[ωB97X-D3(BJ)] the gas-phase ligand exchange TaH3Br2 + BH3 → TaH4Br + BH2Br: Ta-Br distance (reacting bond in the first reactant) = 2.40 Å, Ta-Br Mayer bond order (reacting bond in the first reactant) = 1.21, Hirshfeld charge on the Ta in the first reactant = 0.46 e, B-H distance (reacting bond in the second reactant) = 1.20 Å, B-H Mayer bond order (reacting bond in the second reactant) = 0.98, Hirshfeld charge on the B in the second reactant = 0.18 e